First-principles data

Within ωB97X-D3(BJ), gaseous InMe(OMe)2⁻ (doublet, anion of: dimethoxo(methyl)indium) is found to have a ZPVE of 3.140 eV. Within ωB97X-D3(BJ), gaseous PF2⁺ (singlet, cation of: phosphorus difluoride) is found to have a ZPVE of 0.156 eV. gaseous SiF2BrI (name: bromodifluoroiodosilane) was studied in ωB97X-D3(BJ), where its ZPVE equals 0.236 eV, its minimum harmonic frequency ω_min equals 100 cm^-1 and its highest harmonic vibrational frequency equals 975 cm^-1. Within ωB97X-D3(BJ), gaseous CoCp(C2H4)2 (name: (cyclopentadienyl)bis(ethylene)cobalt) is found to have a ZPVE of 5.337 eV.